Relaxed structures from a DFT study of Ir on Sc's site in ScAl7N8 (Cm)

They can include metastable forms and reference structures, such as a clean host or a free molecule. Learned potentials proposed many of the starting structures, and made any amorphous part.

A periodic cell (Al28IrN32Sc3, charge -4), relaxed in r2SCAN with forces of up to 0.54 eV/Å left:
64
Lattice="-5.0116 6.3218 5.4805 5.0116 6.3218 -5.4805 -5.0257 6.3218 -5.484" pbc="T T T"
Al 0.038 11.103 -8.297
N -0.604 9.504 -7.465
Al -2.473 9.508 -7.353
N -0.514 12.639 -7.262
Al -2.427 12.659 -7.292
Ir -4.468 6.672 -5.545
Al -4.9 9.216 -5.503
Sc -0.116 9.505 -5.475
N 1.961 9.48 -5.503
N -2.903 9.577 -5.482
Sc -5.01 12.599 -5.472
N -2.93 12.664 -5.459
N -3.007 15.778 -5.459
Al -4.973 15.91 -5.462
Al -2.587 7.838 -4.571
Al 2.403 7.864 -4.564
N -5.579 10.877 -4.561
N -5.568 14.329 -4.562
N -5.845 7.987 -4.456
Al -2.422 11.115 -4.502
Al -2.422 14.208 -4.5
N -5.632 17.317 -4.504
N -0.603 7.855 -4.445
N -0.544 11.19 -4.432
Al -4.968 7.831 -2.861
Al -5.013 11.003 -2.784
Al -5.001 14.255 -2.78
N -3.061 4.723 -2.711
Al 0.056 4.735 -2.709
N 1.956 4.787 -2.713
N -3.046 7.944 -2.664
Al 0.001 7.903 -2.711
N 1.891 7.881 -2.682
N -3.113 11.04 -2.733
N -3.106 14.263 -2.731
Al 0.048 11.154 -2.606
N -5.63 9.44 -1.955
N -5.541 12.638 -1.963
N -0.796 12.628 -1.955
Al -2.497 6.327 -1.851
N -0.618 6.312 -1.926
Al -7.506 9.472 -1.851
Al -2.449 3.154 -1.804
N -0.542 3.183 -1.816
Al -2.426 9.512 -1.824
N -0.518 9.501 -1.811
Al -2.595 12.648 -1.789
Al -7.54 12.652 -1.839
N -2.991 6.316 0.015
Sc -4.991 9.435 -0.002
N -2.93 9.509 -0.014
N -7.383 12.523 -0.024
Al -5.275 12.617 0.009
N -3.237 12.63 0.007
Al -4.951 6.331 0.074
Al -2.44 4.667 0.916
Al -2.419 7.949 0.904
Al -2.442 11.127 0.904
Al -7.454 11.025 0.964
N -5.544 11.043 1.044
N -5.55 7.803 1.061
N -3.047 4.722 2.713
N -3.006 7.94 2.68
Al -4.923 7.822 2.969

A periodic cell (Al28IrN32Sc3, atomic moments summing to 1.6 μB), relaxed in r2SCAN with forces of up to 0.10 eV/Å left:
64
Lattice="-5.0116 6.3218 5.4805 5.0116 6.3218 -5.4805 -5.0257 6.3218 -5.484" pbc="T T T"
Al 0.028 11.061 -8.205
N -0.629 9.48 -7.425
Al -2.512 9.466 -7.318
Al -2.446 12.624 -7.282
N -0.527 12.623 -7.263
Al -2.511 15.782 -7.318
Al -0.021 6.302 -5.456
N 1.9 6.302 -5.458
Al -4.992 9.431 -5.46
N -3.036 9.45 -5.45
Sc -0.011 9.478 -5.474
N 2.062 9.451 -5.466
Sc -5.042 12.623 -5.458
N -2.967 12.622 -5.46
Al -4.992 15.815 -5.459
N -3.036 15.796 -5.45
Ir -4.748 6.3 -5.349
N -0.568 7.808 -4.472
N -5.646 7.909 -4.488
Al -2.442 7.884 -4.506
Al 2.504 7.853 -4.54
N -5.601 10.914 -4.487
Al -2.47 11.059 -4.515
N -0.586 11.14 -4.458
Al -2.471 14.186 -4.515
N -5.601 14.331 -4.487
N -5.647 17.337 -4.488
N -3.072 4.707 -2.709
Al 0.039 4.735 -2.712
N 1.941 4.741 -2.705
Al -4.983 7.864 -2.725
N -3.072 7.895 -2.709
Al 0.04 7.867 -2.711
N 1.942 7.863 -2.704
Al -4.969 11.011 -2.73
N -3.066 11.029 -2.705
Al 0.034 11.071 -2.688
Al -4.97 14.236 -2.729
N -3.067 14.216 -2.706
N -0.618 6.301 -1.918
N -5.639 9.445 -1.945
Al -7.427 12.624 -1.876
N -5.523 12.623 -1.856
N -0.615 12.623 -1.869
Al -2.434 3.134 -1.808
N -0.519 3.139 -1.808
Al -2.5 6.301 -1.825
Al -2.433 9.468 -1.808
N -0.518 9.464 -1.808
Al -2.501 12.623 -1.787
N -3.013 6.301 0.035
Sc -5.023 9.447 0.007
N -2.95 9.473 0.014
N -7.752 12.623 -0.032
Al -4.975 6.301 0.062
Al -2.509 11.072 0.94
Al -2.46 4.689 0.955
N -5.598 7.784 1.022
Al -2.46 7.914 0.955
Al -7.455 11.041 0.974
N -5.58 11.117 1.008
N -3.067 4.732 2.763
Al -4.979 7.853 2.792
N -3.067 7.872 2.763

A periodic cell (Al28IrN32Sc3, charge -4), relaxed in r2SCAN with forces of up to 0.46 eV/Å left:
64
Lattice="-5.0116 6.3218 5.4805 5.0116 6.3218 -5.4805 -5.0257 6.3218 -5.484" pbc="T T T"
Al 0.041 11.109 -8.292
N -0.615 9.496 -7.432
Al -2.488 9.476 -7.324
Al -2.437 12.624 -7.269
N -0.525 12.624 -7.231
Al -0.268 6.302 -5.458
N 1.772 6.301 -5.454
Al -4.942 9.263 -5.462
N 2.016 9.443 -5.48
N -2.969 9.507 -5.453
Sc -0.055 9.487 -5.456
N -2.967 15.737 -5.454
Al -4.94 15.987 -5.462
Ir -4.425 6.294 -5.45
Sc -5.022 12.624 -5.444
N -2.94 12.622 -5.437
N -5.575 10.881 -4.551
N -5.575 14.368 -4.55
Al -2.554 7.827 -4.549
Al 2.48 7.831 -4.548
N -5.742 7.944 -4.457
Al -2.431 11.067 -4.486
Al -2.43 14.178 -4.486
N -5.746 17.303 -4.456
N -0.58 7.867 -4.414
N -0.55 11.153 -4.406
Al -4.97 7.816 -2.811
Al -4.998 10.99 -2.774
Al -4.998 14.257 -2.773
N -3.054 4.687 -2.667
Al 0.02 4.715 -2.689
N 1.918 4.752 -2.676
N -3.054 7.915 -2.668
Al 0.021 7.888 -2.689
N 1.919 7.85 -2.677
N -3.102 11.012 -2.714
N -3.102 14.234 -2.715
Al 0.061 11.13 -2.55
N -5.626 9.429 -1.953
N -5.516 12.623 -1.982
N -0.621 6.302 -1.9
Al -7.506 12.623 -1.866
N -0.775 12.623 -1.905
Al -2.438 3.121 -1.797
N -0.53 3.131 -1.79
Al -2.502 6.301 -1.832
Al -7.499 9.449 -1.845
Al -2.438 9.481 -1.796
N -0.53 9.472 -1.789
Al -2.586 12.623 -1.768
N -7.307 12.625 -0.074
N -2.994 6.301 0.035
Sc -5.068 9.438 0.024
N -2.998 9.48 0.001
Al -4.956 6.301 0.098
Al -2.432 4.655 0.923
Al -2.432 7.947 0.924
Al -7.567 11.098 0.93
Al -2.535 11.093 0.933
N -5.561 7.771 1.074
N -5.592 11.058 1.066
N -3.034 4.696 2.709
N -3.035 7.907 2.71
Al -4.951 7.794 2.929

A periodic cell (Al28IrN32Sc3, charge -3, atomic moments summing to 0.8 μB), relaxed in r2SCAN with forces of up to 0.31 eV/Å left:
64
Lattice="-5.0116 6.3218 5.4805 5.0116 6.3218 -5.4805 -5.0257 6.3218 -5.484" pbc="T T T"
Al 0.001 11.087 -8.278
N -0.631 9.497 -7.434
Al -2.506 9.496 -7.341
Al -2.448 12.644 -7.292
N -0.532 12.643 -7.26
Al -0.238 6.319 -5.466
N 1.783 6.32 -5.463
Al -4.967 9.322 -5.472
N -2.993 9.535 -5.474
Sc -0.045 9.52 -5.47
N 2.018 9.471 -5.502
N -2.956 12.645 -5.463
N -2.997 15.758 -5.472
Al -4.972 15.952 -5.467
Al -2.515 7.901 -4.574
Al 2.489 7.856 -4.569
N -5.59 10.915 -4.55
N -5.588 14.361 -4.551
N -5.723 7.959 -4.487
Al -2.452 11.095 -4.509
Al -2.451 14.195 -4.508
N -5.715 17.316 -4.48
N -0.58 7.887 -4.447
N -0.572 11.18 -4.419
Al -5.013 7.874 -2.801
Al -5.006 11.023 -2.776
Al -5.005 14.261 -2.776
N -3.089 4.717 -2.722
Al 0.023 4.737 -2.714
N 1.921 4.772 -2.704
N -3.091 7.926 -2.725
Al 0.02 7.905 -2.714
N 1.918 7.874 -2.703
N -3.107 11.042 -2.728
N -3.107 14.246 -2.727
Al 0.044 11.141 -2.586
N -5.644 9.464 -1.957
N -5.541 12.642 -1.953
Al -2.52 6.322 -1.867
N -0.636 6.322 -1.937
Al -7.52 9.472 -1.859
Al -7.504 12.649 -1.873
N -0.753 12.645 -1.866
Al -2.451 3.151 -1.825
N -0.539 3.159 -1.81
Al -2.451 9.493 -1.828
N -0.538 9.486 -1.81
Al -2.586 12.644 -1.773
Ir -9.457 12.668 -0.079
N -3.01 6.321 0.004
Sc -0.011 6.317 0.007
Sc -5.052 9.444 0.009
N -2.989 9.494 -0.024
N -7.384 12.637 -0.03
Al -4.971 6.323 0.077
Al -2.446 4.687 0.91
Al -2.444 7.955 0.907
Al -7.524 11.064 0.914
Al -2.514 11.107 0.912
N -5.588 11.073 1.035
N -5.582 7.787 1.063
N -3.051 4.727 2.702
N -3.045 7.923 2.696
Al -4.961 7.826 2.902

A periodic cell (Al56IrN64Sc7, atomic moments summing to 1.6 μB), relaxed in r2SCAN:
128
Lattice="-10.0372 -6.3218 -0.0035 10.0372 -6.3218 0.0035 0.0141 -6.3218 10.9645" pbc="T T T"
Sc -5.031 -9.472 -0.001
N -2.956 -9.483 -0.001
Al 0.052 -9.491 0.013
N 1.996 -9.476 0.014
N -8.06 -6.322 0
Al -4.982 -6.322 0.027
N -3.036 -6.322 0.014
Al 5.068 -6.322 0.025
N 7.057 -6.322 0.011
Sc -5.031 -3.172 -0.001
N -2.956 -3.161 0
Al 0.052 -3.152 0.014
N 1.996 -3.168 0.013
Al 2.509 -11.074 0.95
Al -2.447 -11.04 0.949
Al -7.528 -7.892 0.946
Al -2.456 -7.917 0.94
Al 2.563 -7.884 0.943
Al 2.563 -4.76 0.944
Al -2.456 -4.727 0.94
N -0.566 -10.927 1.025
N -0.576 -7.999 0.98
Al 7.59 -7.925 0.954
N -5.636 -7.793 0.98
N 4.452 -7.806 0.985
N -5.636 -4.851 0.979
N 4.452 -4.837 0.984
N -0.576 -4.644 0.98
N -0.566 -1.716 1.026
Al -4.98 -11.083 2.745
Al -4.996 -7.881 2.74
N -3.084 -7.889 2.746
Al 0.035 -7.925 2.741
Al 5.057 -7.882 2.748
Al -4.996 -4.763 2.739
N -3.083 -4.755 2.746
Al 0.035 -4.719 2.742
N -3.074 -11.079 2.754
Al 0.046 -11.057 2.764
N 1.946 -11.048 2.768
Al -9.991 -7.908 2.761
N -8.091 -7.918 2.765
N 1.947 -7.917 2.753
N 6.964 -7.887 2.758
N 1.947 -4.726 2.753
N -0.624 -9.484 3.544
N -5.64 -6.322 3.548
N 4.395 -6.322 3.543
N -0.624 -3.16 3.544
Al 2.516 -12.644 3.645
Al -2.507 -9.482 3.638
Al 7.53 -9.484 3.641
Al -2.434 -6.322 3.649
Al 2.511 -6.322 3.64
Al -2.432 -12.644 3.658
N -0.517 -12.643 3.677
Al -7.45 -9.485 3.656
N -5.533 -9.484 3.656
Al 2.588 -9.481 3.659
N 4.504 -9.482 3.66
N -0.514 -6.322 3.656
N -2.948 -12.644 5.48
Al 0.041 -12.643 5.519
N 1.995 -12.644 5.501
N -7.961 -9.482 5.478
Al -4.976 -9.484 5.507
N -3.024 -9.484 5.495
Sc 0.002 -9.486 5.477
N 2.076 -9.483 5.481
Al 5.061 -9.482 5.511
N 7.013 -9.481 5.499
Sc 10.039 -9.48 5.481
Sc -5.011 -6.322 5.479
N -2.939 -6.322 5.476
Al 0.04 -6.322 5.511
N 1.995 -6.322 5.497
Sc 5.018 -6.322 5.479
Al -2.462 -14.208 6.428
Al 2.563 -14.239 6.428
Al -2.462 -11.079 6.428
Al 7.586 -11.076 6.424
Al -7.476 -11.047 6.421
Al 2.563 -11.049 6.427
Al -2.451 -7.89 6.421
Al 2.562 -7.918 6.425
N -0.578 -14.13 6.474
N -0.578 -11.157 6.474
N -5.592 -10.97 6.469
N 4.447 -10.969 6.472
N -5.59 -7.996 6.468
N 4.445 -7.995 6.472
N -0.57 -7.815 6.468
N -0.57 -4.829 6.468
Al -4.988 -14.239 8.232
N -3.077 -14.235 8.24
Al 0.043 -14.202 8.23
N 1.954 -14.209 8.24
Al -9.98 -11.061 8.23
N -8.082 -11.072 8.231
N -3.077 -11.053 8.241
Al 0.043 -11.085 8.23
N 1.954 -11.079 8.239
Al -4.988 -11.048 8.233
Al 5.065 -11.042 8.229
N 6.971 -11.046 8.235
Al -4.972 -7.924 8.226
N -3.066 -7.919 8.232
Al 0.057 -7.905 8.234
N 1.955 -7.894 8.234
N -0.613 -6.321 8.939
N -0.616 -12.644 9.029
N -5.631 -9.48 9.027
N 4.406 -9.485 9.03
Al -2.429 -15.802 9.139
N -0.513 -15.795 9.14
Al 2.525 -15.804 9.123
Al -7.487 -12.644 9.135
Al -2.498 -12.644 9.123
Al 2.598 -12.644 9.141
N 4.521 -12.644 9.145
Al 7.54 -12.644 9.104
Al -2.429 -9.485 9.14
N -0.513 -9.492 9.14
Al 2.525 -9.484 9.123
N -5.558 -12.644 9.157
Ir 9.968 -12.645 10.912
Sc 0.015 -12.643 10.962
N 2.089 -12.644 10.963

A periodic cell (Al56IrN64Sc7, charge +2), relaxed in r2SCAN with forces of up to 0.10 eV/Å left:
128
Lattice="-10.0372 -6.3218 -0.0035 10.0372 -6.3218 0.0035 0.0141 -6.3218 10.9645" pbc="T T T"
Sc -5.026 -9.464 0
N -2.942 -9.49 0.001
N 2 -9.48 0.014
N -8.138 -6.322 0.008
Al -4.965 -6.322 0.028
N -3.018 -6.322 0.017
Sc 0.001 -6.322 0.012
Al 5.035 -6.322 0.027
N 7.042 -6.322 0.018
Sc -5.026 -3.179 0
N -2.942 -3.154 0.001
N 1.999 -3.164 0.014
Al -2.456 -7.921 0.946
Al -2.457 -4.722 0.946
Al 2.53 -11.056 0.963
Al -2.517 -11.045 0.951
N -0.553 -11.027 0.953
N -0.57 -8.024 0.984
Al -7.507 -7.909 0.959
Al 2.569 -7.88 0.951
Al 7.52 -7.92 0.955
N -5.637 -7.787 0.979
N 4.457 -7.813 0.988
N -5.637 -4.856 0.978
Al 2.569 -4.763 0.951
N 4.457 -4.83 0.987
N -0.571 -4.62 0.984
N -0.554 -1.617 0.952
Al -4.988 -7.879 2.743
N -3.076 -7.891 2.746
Al 0.051 -7.924 2.746
Al -4.988 -4.765 2.743
N -3.076 -4.753 2.746
Al 0.051 -4.72 2.746
Al -4.986 -11.082 2.754
N -3.07 -11.082 2.753
Al 0.071 -11.062 2.796
N 1.95 -11.05 2.764
Al -9.966 -7.904 2.793
N -8.088 -7.916 2.76
N 1.954 -7.918 2.755
Al 5.051 -7.883 2.758
N 6.967 -7.884 2.757
N 1.954 -4.725 2.755
N -0.623 -9.499 3.513
N -5.636 -6.322 3.544
N 4.399 -6.322 3.547
N -0.623 -3.145 3.513
Al -2.512 -9.483 3.637
Al 7.525 -9.483 3.64
Al 2.516 -6.322 3.644
Al -2.433 -12.644 3.664
N -0.512 -12.644 3.66
Al 2.53 -12.644 3.654
Al -7.446 -9.49 3.666
N -5.531 -9.48 3.658
Al 2.591 -9.476 3.669
N 4.506 -9.485 3.661
Al -2.441 -6.322 3.655
N -0.516 -6.322 3.658
N -2.938 -12.644 5.48
Al 0.051 -12.644 5.521
N 1.999 -12.644 5.5
N -7.977 -9.483 5.481
Al -4.966 -9.482 5.508
N -3.007 -9.483 5.497
Sc -0.014 -9.471 5.473
N 2.06 -9.482 5.485
Al 5.071 -9.483 5.511
N 7.03 -9.483 5.5
Sc -5.012 -6.321 5.478
N -2.937 -6.322 5.483
Al 0.055 -6.322 5.512
N 2.002 -6.322 5.501
Sc 5.026 -6.322 5.484
Sc -0.013 -3.172 5.473
Al -2.451 -14.206 6.429
Al 2.566 -14.24 6.427
Al -2.451 -11.081 6.429
Al 7.581 -11.079 6.43
Al -7.467 -11.046 6.417
Al 2.566 -11.047 6.427
Al -2.457 -7.886 6.426
Al 2.57 -7.919 6.42
N -0.562 -14.138 6.468
N -0.562 -11.149 6.468
N -5.586 -10.968 6.471
N 4.451 -10.966 6.471
N -5.586 -7.998 6.467
N 4.451 -7.996 6.474
N -0.57 -7.794 6.5
N -0.57 -4.85 6.5
Al -4.977 -14.24 8.231
N -3.067 -14.236 8.242
Al 0.054 -14.197 8.225
N 1.959 -14.209 8.242
N -8.075 -11.073 8.24
N -3.067 -11.052 8.242
Al 0.055 -11.091 8.225
N 1.959 -11.079 8.242
Al -9.953 -11.029 8.219
Al -4.977 -11.047 8.231
Al 5.06 -11.041 8.227
N 6.978 -11.049 8.244
Al -4.977 -7.925 8.223
N -3.06 -7.916 8.241
Al 0.084 -7.937 8.222
N 1.963 -7.893 8.244
N -0.6 -12.644 9.04
N -5.62 -9.482 9.03
N 4.417 -9.484 9.034
Al -2.425 -15.799 9.136
N -0.502 -15.804 9.146
Al 2.542 -15.795 9.119
Al -7.464 -12.644 9.115
Al -2.486 -12.644 9.12
Al 2.603 -12.644 9.138
N 4.53 -12.644 9.147
Al 7.477 -12.644 9.119
Al -2.425 -9.489 9.136
N -0.502 -9.484 9.146
Al 2.542 -9.493 9.119
N -0.592 -6.322 9.094
N -5.556 -12.644 9.166
Al 0.096 -15.772 10.952
N 2.09 -12.644 10.964
Ir 9.918 -12.644 10.96
Al 0.095 -9.516 10.952

A periodic cell (Al56IrN64Sc7, charge -2, atomic moments summing to 1.6 μB), relaxed in r2SCAN:
128
Lattice="-10.0372 -6.3218 -0.0035 10.0372 -6.3218 0.0035 0.0141 -6.3218 10.9645" pbc="T T T"
Al 0.025 -9.575 0.025
N 1.992 -9.465 0.015
Ir -9.456 -6.322 0.012
Al -5.174 -6.322 0.021
N -3.062 -6.322 0.017
Sc -0.047 -6.322 0.003
N 2.037 -6.322 0
Al 5.003 -6.321 0.036
N 6.899 -6.322 0.018
N 1.991 -3.179 0.014
Al 0.025 -3.07 0.025
Al -2.462 -11.098 0.915
Al -7.486 -7.907 0.948
Al -2.489 -7.923 0.931
Al 2.525 -7.887 0.946
Al 7.575 -7.868 0.919
Al 2.525 -4.756 0.946
Al -2.489 -4.72 0.931
Al 2.552 -11.059 0.951
N -0.633 -11.024 0.968
N -0.591 -8.024 0.976
N -5.56 -7.872 1.024
N 4.4 -7.802 1.004
N -5.559 -4.771 1.024
N 4.4 -4.84 1.003
N -0.591 -4.62 0.977
N -0.634 -1.62 0.967
Al 0.043 -11.095 2.678
Al -9.995 -7.871 2.674
Al 0.019 -7.939 2.736
Al 5.044 -7.881 2.749
Al 5.044 -4.762 2.749
Al 0.019 -4.705 2.737
N -3.093 -11.084 2.753
N 1.962 -11.04 2.775
N -8.076 -7.926 2.771
Al -4.962 -7.894 2.76
N -3.058 -7.891 2.769
N 1.93 -7.918 2.762
N 6.944 -7.881 2.757
N -3.058 -4.753 2.769
Al -4.962 -4.749 2.76
N 1.93 -4.726 2.763
N -0.61 -9.512 3.534
N -5.624 -6.322 3.55
N -0.61 -3.132 3.535
Al -2.428 -12.643 3.646
Al 2.523 -12.644 3.634
Al -2.489 -9.499 3.627
Al 7.548 -9.467 3.631
Al 2.496 -6.322 3.64
N 4.38 -6.321 3.552
N -0.516 -12.644 3.67
Al -7.455 -9.483 3.659
N -5.534 -9.488 3.673
Al 2.583 -9.483 3.662
N 4.504 -9.477 3.676
Al -2.423 -6.322 3.663
N -0.509 -6.322 3.667
N -2.939 -12.643 5.479
Al 0.046 -12.644 5.499
N 2.001 -12.644 5.498
N -7.967 -9.481 5.477
Al -4.964 -9.479 5.505
N -3.008 -9.478 5.497
Sc -0.005 -9.475 5.48
N 2.07 -9.485 5.48
Al 5.073 -9.486 5.509
N 7.029 -9.487 5.5
Sc -5.009 -6.321 5.484
N -2.936 -6.322 5.49
Al 0.042 -6.322 5.534
N 1.998 -6.322 5.497
Sc 5.025 -6.321 5.478
Sc -0.004 -3.168 5.48
Al -2.447 -14.21 6.426
Al 2.555 -14.24 6.428
Al -2.447 -11.077 6.426
Al -7.474 -11.041 6.415
Al 2.555 -11.047 6.428
Al -2.442 -7.882 6.45
Al 2.563 -7.924 6.418
N -0.566 -14.129 6.468
N -0.566 -11.158 6.467
Al 7.596 -11.083 6.453
N -5.586 -10.961 6.452
N 4.441 -10.969 6.471
N -5.596 -7.996 6.467
N 4.451 -8.003 6.455
N -0.562 -7.806 6.504
N -0.562 -4.837 6.504
N -3.058 -14.251 8.229
Al 0.027 -14.213 8.238
N 1.939 -14.212 8.236
N -8.077 -11.069 8.206
Al 0.027 -11.074 8.238
N 1.939 -11.076 8.236
N 6.948 -11.054 8.247
Al -4.964 -11.036 8.211
N -3.058 -11.036 8.229
Al 5.048 -11.047 8.236
Al -4.989 -7.918 8.232
N -3.09 -7.911 8.243
N 1.96 -7.897 8.209
Al 5.073 -7.929 8.214
Al -9.993 -11.127 8.314
Al 0.044 -7.84 8.317
N -0.634 -12.644 9.023
N -5.643 -9.486 9.015
N 4.394 -9.479 9.018
Al -2.426 -15.817 9.143
N -0.515 -15.804 9.142
Al 2.51 -15.813 9.124
Al -7.433 -12.644 9.079
N -5.483 -12.644 9.058
Al -2.533 -12.644 9.136
Al 2.561 -12.644 9.14
N 4.471 -12.643 9.143
Al -2.425 -9.47 9.144
N -0.515 -9.484 9.142
Al 2.51 -9.475 9.124
N -0.667 -6.322 9.095
Al 7.538 -12.644 9.18
N -7.418 -12.643 10.924
N -2.954 -15.82 10.957
Sc 5.022 -15.781 10.962
N -2.954 -9.468 10.957
Sc 5.023 -9.506 10.962

A periodic cell (Al56IrN64Sc7, charge -4), relaxed in r2SCAN:
128
Lattice="-10.0372 -6.3218 -0.0035 10.0372 -6.3218 0.0035 0.0141 -6.3218 10.9645" pbc="T T T"
Al 0.023 -9.624 0.005
Al -5.52 -6.322 0.023
N -2.904 -6.322 0.025
Sc -0.123 -6.322 0
Al 4.968 -6.322 0.047
N 6.855 -6.32 0.038
N 1.982 -3.19 0
Al 0.021 -3.024 0.011
N -7.453 -6.337 0.076
Al -2.447 -11.095 0.916
Al 2.46 -11.054 0.935
Al -7.551 -7.927 0.945
Al -2.468 -7.926 0.927
Al 2.492 -7.882 0.93
Al 7.593 -7.868 0.918
Al 2.492 -4.762 0.931
Al -2.47 -4.718 0.927
N -0.644 -10.975 1.03
N -0.569 -8.045 0.985
N -5.587 -7.9 1.036
N 4.369 -7.802 1.004
N 4.37 -4.84 1.004
N -5.6 -4.746 1.033
N -0.572 -4.602 0.99
N -0.639 -1.663 1.026
Al 0.008 -11.081 2.705
Al -4.965 -7.892 2.749
Al 0.012 -7.944 2.742
Al 5.033 -7.884 2.739
Al -4.971 -4.751 2.744
Al 5.032 -4.758 2.741
Al 0.013 -4.699 2.745
Al 0.009 -1.563 2.703
N -3.107 -11.08 2.762
N 1.923 -11.046 2.766
N -8.111 -7.922 2.764
N -3.062 -7.89 2.773
N 1.925 -7.921 2.756
N 6.931 -7.883 2.765
N -3.065 -4.752 2.772
N 1.926 -4.723 2.757
N -5.639 -6.322 3.545
N 4.37 -6.322 3.538
Al -2.444 -12.643 3.647
Al 2.502 -12.643 3.616
Al -7.465 -9.473 3.641
Al -2.493 -9.493 3.638
N -0.619 -9.496 3.577
Al 2.57 -9.493 3.641
Al 7.543 -9.471 3.642
Al 2.485 -6.322 3.627
N -0.62 -3.146 3.576
N -0.539 -12.644 3.684
N -5.541 -9.483 3.668
N 4.494 -9.482 3.669
Al -2.421 -6.321 3.668
N -0.511 -6.322 3.673
N -7.969 -9.47 5.445
N 2.068 -9.492 5.447
N -2.954 -12.642 5.479
Al 0.014 -12.641 5.505
N 1.972 -12.643 5.482
Al -4.966 -9.471 5.501
N -3.02 -9.467 5.503
Sc -0.009 -9.456 5.518
Al 5.069 -9.491 5.502
N 7.016 -9.494 5.506
Sc 10.029 -9.504 5.521
Sc -5.01 -6.32 5.479
N -2.943 -6.32 5.496
N 2.004 -6.321 5.474
Sc 5.017 -6.321 5.464
Al 0.034 -6.319 5.566
Al -2.474 -14.211 6.435
Al 2.532 -14.236 6.41
Al -2.474 -11.072 6.435
Al -7.463 -11.03 6.377
N -5.574 -10.959 6.431
Al 2.53 -11.048 6.41
N -5.626 -7.989 6.448
N 4.462 -8.004 6.435
Al 2.572 -7.933 6.382
N -0.594 -14.126 6.467
N -0.593 -11.155 6.468
Al 7.608 -11.089 6.479
N 4.409 -10.972 6.451
Al -2.43 -7.871 6.476
N -0.559 -7.803 6.531
N -0.558 -4.835 6.528
N -8.039 -11.01 8.121
N 1.996 -7.952 8.128
N -3.099 -14.238 8.232
Al 0.008 -14.213 8.234
N 1.924 -14.203 8.219
Al -5.016 -11.056 8.221
Al 0.008 -11.067 8.236
N 1.924 -11.08 8.22
N -3.097 -11.045 8.232
Al 4.997 -11.033 8.221
N 6.87 -11.027 8.234
Al -5.038 -7.93 8.219
N -3.165 -7.933 8.232
Al 5.02 -7.906 8.224
Al -9.943 -11.167 8.464
Al 0.091 -7.788 8.466
N -0.635 -12.64 8.993
N -5.666 -9.486 9.012
N 4.371 -9.477 9.016
N -0.904 -6.316 8.972
Al -2.451 -15.813 9.138
N -0.551 -15.775 9.136
Al 2.493 -15.814 9.101
Al -7.64 -12.643 9.122
N -5.572 -12.641 9.067
Al -2.538 -12.642 9.145
Al 2.525 -12.642 9.138
N 4.443 -12.642 9.139
Al -2.452 -9.47 9.141
N -0.551 -9.504 9.141
Al 2.493 -9.47 9.103
Al 7.38 -12.641 9.166
Ir -9.558 -12.62 10.572
N -2.967 -15.822 10.956
N 1.999 -15.772 10.961
Sc 5.002 -15.784 10.959
N 2.007 -12.643 10.955
N -2.972 -9.464 10.959
Sc 5.01 -9.507 10.957
